* clean Cu(111), Cl atom (bonded to 3 Cu of the surface; one of 3 alike) of reacted BiCl3 (split into Bi (on Cu) and 3 × Cl (on Cu)), coverage 1.14 per nm²: PBEsol ΔSCF on r2SCAN+rVV10 geometries (remark: its lab check passed, but had no case like this; other products may be lower) BE(Cl 2p3/2) relative to the Fermi edge with single-line experimental calibration 198.40 eV
* bare amorphous Al2O3, Cl atom (bonded to Zr; 3.9 Å above the adsorbate-free surface's top heavy atom) of intact adsorbed ZrCl4, coverage 0.90 per nm²: PBEsol ΔSCF on r2SCAN+rVV10 geometries (remark: its lab check passed, but had no case like this; one small patch, and a learned potential made the glass; at best metastable, as a reacted form is lower) BE(Cl 2p3/2) relative to E$_{vac}$ of the surface prior to adsorption (single-line experimental calibration) 204.14 eV
* OSiMe3- and OH-terminated amorphous SiO$_{2}$ (2.1 and 2.1 per nm², respectively), Cl atom (bonded to Si of the surface) of reacted BCl3 (split into CH3BCl2 (with CH3 from the slab, with no bond to the surface) and Cl (on Si)), coverage 0.69 per nm²: r2SCAN ΔSCF on r2SCAN+rVV10 geometries (remark: its lab check passed, but had no case like this; one small patch, and a learned potential made the glass; the surface is metastable, as it has a lower form; other products may be lower) BE(Cl 2p3/2) relative to E$_{vac}$ of the surface prior to adsorption (single-line experimental calibration) 204.58 eV
* clean Rh(111), Cl atom (bonded to Mo, and to 2 Rh of the surface; one of 2 alike) of intact adsorbed MoCl5, coverage 1.01 per nm²: PBEsol ΔSCF on r2SCAN+rVV10 geometries (remark: its lab check passed, but had no case like this; includes a rearrangement of the slab) BE(Cl 2p3/2) relative to the Fermi edge with single-line experimental calibration 198.73 eV
* pristine TiN(100), Cl atom (bonded to Si, and to Ti of the surface; Cl-Si 2.17 Å, Cl-surface Ti 2.71 Å) of intact adsorbed SiMeCl3, coverage 0.86 per nm²: r2SCAN ΔSCF on r2SCAN+rVV10 geometries (remark: its lab check passed, but had no case like this; at best metastable, as a reacted form is lower) BE(Cl 2p3/2) relative to the Fermi edge with single-line experimental calibration 200.18 eV
* clean monoclinic HfO$_{2}$(001) slab, Cl atom (bonded to Al, and to 2 Hf of the surface; Cl-Al 2.26 Å, Cl-surface Hf 2.63 to 3.06 Å) of intact adsorbed AlCl3, coverage 0.95 per nm²: r2SCAN ΔSCF on r2SCAN+rVV10 geometries (remark: its lab check passed, but had no case like this; the surface is metastable, as it has a lower form; at best metastable, as a reacted form is lower) BE(Cl 2p3/2) relative to E$_{vac}$ of the surface prior to adsorption (single-line experimental calibration) 204.47 eV
* β-Ga$_{2}$O$_{3}$ (010) surface without adsorbates, Cl atom (bonded to 2 Ga of the surface) of reacted SiMe3Cl (split into C3H9Si (on O) and Cl (on Ga)), coverage 0.73 per nm²: r2SCAN ΔSCF on r2SCAN+rVV10 geometries (remark: its lab check passed, but had no case like this; the surface is metastable, as it has a lower form; other products may be lower) BE(Cl 2p3/2) relative to E$_{vac}$ of the surface prior to adsorption (single-line experimental calibration) 205.37 eV
* hydroxylated anatase TiO2(001), with 4.7 terminal OH per nm², Cl atom (bonded to Si, and to Ti of the surface; one of 2 alike) of intact adsorbed SiHCl3, coverage 0.78 per nm²: HSE06 ΔSCF on r2SCAN+rVV10 geometries (remark: its lab check passed, but had no case like this; the real surface's full reconstruction is left out) BE(Cl 2p3/2) relative to E$_{vac}$ of the surface prior to adsorption (single-line experimental calibration) 204.67 eV
* NH$_{2}$- and NH-covered beta-phase Si$_{3}$N$_{4}$(0001) (6.0 and 6.0 per nm², respectively), Cl atom (in Cl5H5HfN3Si2; bonded to Si; Cl-Si 2.35 Å) of the adsorbed product of the step Hf-N-H* + Si2Cl6 → Hf-N-Si(SiCl3)Cl2* + HCl (earlier: HfCl4 binds at N-H and loses Cl as HCl, then NH3 replaces the grafted group's Cl with NH2, releasing HCl (three times); SiCl3 = trichlorosilyl), coverage 0.67 per nm²: PBEsol ΔSCF on r2SCAN+rVV10 geometries (remark: its lab check passed, but had no case like this; the product may have lower forms) BE(Cl 2p3/2) relative to E$_{vac}$ of the surface prior to adsorption (single-line experimental calibration) 201.34 eV
* pristine AlN(10-10), Cl atom (bonded to Ta) of intact adsorbed TaCl5, coverage 1.08 per nm²: HSE06 ΔSCF on r2SCAN+rVV10 geometries (remark: its lab check passed, but had no case like this; partly dissociated, with a bond stretched by over 18%; at best metastable, as a reacted form is lower) BE(Cl 2p3/2) relative to E$_{vac}$ of the surface prior to adsorption (single-line experimental calibration) 203.23 eV
* wurtzite ZnO(10-10) fluorinated to 11.9 F/nm², Cl atom (bonded to Hf, and to 2 Zn of the surface) of intact adsorbed HfCl4, coverage 0.75 per nm²: PBEsol ΔSCF on r2SCAN+rVV10 geometries (remark: its lab check passed, but had no case like this; the surface is metastable, as it has a lower form; at best metastable, as a reacted form is lower; a bond of the surface opens) BE(Cl 2p3/2) relative to E$_{vac}$ of the surface prior to adsorption (single-line experimental calibration) 205.90 eV